1. α-GeSe (Pnma), As on Se's site: DD-RSH-CAM (remark: may be too deep; this method missed its lab check) transition level above valence band (0/-1) 0.18 eV, transition level below conduction band (0/-1) 1.12 eV
2. B3 AlAs, antimony substituting for arsenic, neutral: r²SCAN + T-matrix (remark: not checked against measurements) resonant phonon-scattering frequency 2.3 THz
3. Ti(N(CH3)2)2(C2H4)Cl adsorbed on Al-terminated γ-TiAl(110): optB88-vdW//rev-vdW-DF2 (remark: the same calculation in rev-vdW-DF2 missed its lab check) formation energy (against Ti(s), CH4(g), NH3(g), HCl(g) and H2(g)) 0.96 eV
4. [GeF₃]⁻(aq), trigonal pyramidal, singlet: B3LYP-D4/C-PCM with no outer waters bond length from Ge to F 1.874 Å
5. gas-phase ligand exchange between SiCl(CH₃)₃ and AlCl₃ to form SiCl₂(CH₃)₂ and Al(CH₃)Cl₂: transition-state theory with Eckart tunneling on ωB97M-V//ωB97X-D3(BJ) (remark: not checked against measurements) log10 of the rate constant in cm³ molecule⁻¹ s⁻¹ (100 °C, high-pressure limit) -33.1, log10 of the rate constant in cm³ molecule⁻¹ s⁻¹ (200 °C, high-pressure limit) -29.3, log10 of the rate constant in cm³ molecule⁻¹ s⁻¹ (300 °C, high-pressure limit) -26.8, log10 of the rate constant in cm³ molecule⁻¹ s⁻¹ (400 °C, high-pressure limit) -25.0
6. amorphous InGaZnO₄, O atom (bonded to 1 In and 2 Ga at 1.79 to 2.13 Å), defect-free, quenched sample 4: HSE06 on r²SCAN geometries (remark: such values missed their lab check; a learned potential made the glass) quadrupole coupling C_Q of ¹⁷O -4.43 MHz
7. Si(100)-(2×1), with one Cl on each dimer atom, etch step (*O)(*Si)(*SiCl)SiCl + HCl(g) → (*Si)(*SiCl)SiCl2···*OH (HCl adding across the Si-O back bond; O inserted in one of its back bonds), 1.18 nm² cell: RPBE//r²SCAN+rVV10 (remark: r2SCAN+rVV10 missed its lab check on barriers) activation barrier (from the adsorbed state) 1.85 eV, transition-state energy (relative to the separated reactants) 1.88 eV, reverse barrier 0.06 eV, overall barrier (largest rise from any state to a later one) 1.88 eV
8. Ce-doped polar orthorhombic ZrO₂ (Pca2₁) with Ce on 6.25% of cation sites, clamped to the polar phase's (111) plane at -3% biaxial strain, in its own lowest orientation, one quasi-random Zr30Ce2O64 cell: r²SCAN+rVV10 (remark: not checked against measurements) shortest edge of the pseudocubic cell 5.050 Å, middle edge of the pseudocubic cell 5.068 Å, longest edge of the pseudocubic cell 5.214 Å
9. gaseous RuCp(CO)⁻, triplet, anion of: carbonyl(cyclopentadienyl)ruthenium: ωB97X-D3(BJ) shortest Ru-C distance (center to ligand) 1.818 Å, longest Ru-C distance (center to ligand) 2.335 Å, C-Ru-Cp angle 137 degrees
10. beta-Ga₂O₃ (C2/m), silicon-oxygen pair (Si_Ga–Oᵢ), charge 0, spin 1/2, on the Ga site with 4 O at a mean 1.84 Å, about C1 symmetry, nucleus: Ga with 6 O at 1.93 to 2.10 Å, 2.49 Å from the atom with the most spin: r²SCAN on HSE06 geometries (remark: this charge is never the stable one) quadrupole coupling eQVzz/h of ⁶⁹Ga 20.5 MHz, net spin on the atom (in its Voronoi cell) -0.006 electrons
11. the gas-phase dissociative ionization e⁻ + GeMe2(NMe2) → GeMe(NMe2) + CH3⁺ + 2 e⁻: ωB97M-V//ωB97X-D3(BJ) (remark: not checked against measurements) thermochemical threshold energy at 0 K 11.17 eV
12. Al₂O₃ on the cation-terminated (001) face of In₀.₅Ga₀.₅As, In atom (bonded to 3 O at 2.08 to 2.29 Å and 2 As at 2.64 to 2.76 Å; 0.3 Å into the In0.5Ga0.5As from the interface) in a stack: PBEsol ΔSCF on HSE06 geometries (remark: atoms' shifts narrowly missed their lab check; one small model of the interface; the alloy is an ordered stand-in) core-level In 3d binding-energy shift (relative to the mean line inside the In0.5Ga0.5As) -0.06 eV, initial-state part of the In 3d shift (relative to the mean line inside the In0.5Ga0.5As) -0.53 eV, final-state (screening) part of the In 3d shift (relative to the mean line inside the In0.5Ga0.5As) 0.47 eV
13. CH₃N(CH₃)CHCN(CH₃)CH₃* dissociation to CH₃N(CH₂)CHCN(CH₃)CH₃* + H* at the (0001) surface of cobalt: rev-vdW-DF2 (remark: not checked against measurements) reaction energy (each species adsorbed separately) -0.14 eV
14. organosilicate glass (SiCOH) with one methyl group to three Si (modelled as Si30C10O55H30), one Cl2 molecule, at one cell's bottleneck, in a ring of 13 Si and 13 O atoms, centred 1.66 Å from the nearest atom of the undisturbed glass, closest contact Cl to H 2.61 Å: r²SCAN+rVV10 (remark: the glass is a bond-switching model; a lower path may be missing) length of the hop over the barrier 5.9 Å, largest net move of an atom of the glass in the hop over the barrier 1.8 Å, barrier of that single hop from its shallower side (at coarser settings) 0.44 eV, barrier of that single hop from its deeper side (at coarser settings) 1.09 eV
15. H2 adsorbed on bare Ru(0001), coverage 0.99 per nm², reacted: split into 2 × H (on Ru), 1 H-H bond opened: rev-vdW-DF2 (remark: the same calculation in r2SCAN+rVV10 missed its lab check; other products may be lower) reactive adsorption energy from the gas (negative if exothermic) -1.22 eV
16. non-resonant production of the Ge⁺/O⁻ ion pair by electron impact on gaseous GeO: PBE0-D3(BJ)//ωB97X-D3(BJ) (remark: not checked against measurements) thermochemical threshold energy at 0 K 12.92 eV
17. an O vacancy in a stack of amorphous Ta2O5 between TiN(001) electrodes, 2.1 Å from the electrode's outer plane at interface 2, at a site bonded to 2 Ta + 1 Ti, 8.6×10¹³ per cm²: r²SCAN (remark: one site in one model; the oxide holds a little charge at the Fermi level; only its sign was checked against measurements) shift of the electron barrier (positive if the effective work function rises) -0.05 eV
18. gaseous CHI, name: iodomethylene: ωB97M-V//ωB97X-D3(BJ) (remark: not checked against measurements; a ground state's spin is unsure) vertical electron affinity 1.44 eV, adiabatic electron affinity 1.69 eV
19. wurtzite GaN alloyed with Mg and Zr at 16.7% and 16.7% of the cation sites, respectively, (0001) film at 0% biaxial strain, one quasi-random Ga32Mg8Zr8N48 cell: GGA-PBEsol (remark: not checked against measurements) electromechanical coupling kt² 10.0 %
20. clean (0001) facet of α-Al₂O₃, reaction AlCl3(NH3)* + 3 H* (on O) → Al vacancy holding 3 H + AlCl3(NH3)(g) at a top Al atom (originally bonded to 3 O), 1.37 nm² cell: rev-vdW-DF2//r²SCAN+rVV10 (remark: not checked against measurements; a state may be metastable) desorption energy of the etch product 2.65 eV
21. S vacancy near the a-HfO₂/monolayer-MoS₂ interface, 1.5 Å into the monolayer MoS2 from interface 2, at a site bonded to 3 Mo: HISS (remark: one site in one model; a broken-symmetry spin state; the same calculation in HSE06 missed its lab check) transition level above valence band of monolayer MoS2 (0/-1) 1.21 eV, transition level above valence band of monolayer MoS2 (-1/-2) 1.91 eV
22. hydroxylated MgO(111) (13.1 bridging OH/nm²), Hf atom (in Cl3Hf; bonded to 3 Cl, and to 3 O of the surface) of the adsorbed product of the step O-H* + HfCl4 → O-HfCl3* + HCl, coverage 1.09 per nm²: PBEsol ΔSCF on r²SCAN+rVV10 geometries (remark: not checked against measurements; the product may have lower forms; less sure for a transition metal in a compound) core-level Hf 4f7/2 binding-energy shift (relative to Hf bonded to 4 Cl in gaseous HfCl4) -4.85 eV
23. the reaction SiH3Br* → SiH2Br* + H* on W(110): harmonic transition-state theory on rev-vdW-DF2 (remark: this method missed its lab check on barriers; it probably has a faster way to split) log10 of the forward rate constant in s⁻¹ (200 °C) 12.9, log10 of the forward rate constant in s⁻¹ (300 °C) 12.9, log10 of the forward rate constant in s⁻¹ (400 °C) 13.0, log10 of the backward rate constant in s⁻¹ (300 °C, per site at unit coverages) 9.4, log10 of the reaction probability per collision from the gas (300 °C) 0.0
24. CH₃CH₂I/Ir(111): detailed balance with unit sticking on rev-vdW-DF2 (remark: this method missed its lab check on binding energies) log10 of the desorption rate constant in s⁻¹ (200 °C) 4.3, log10 of the desorption rate constant in s⁻¹ (300 °C) 6.4, log10 of the desorption rate constant in s⁻¹ (400 °C) 7.8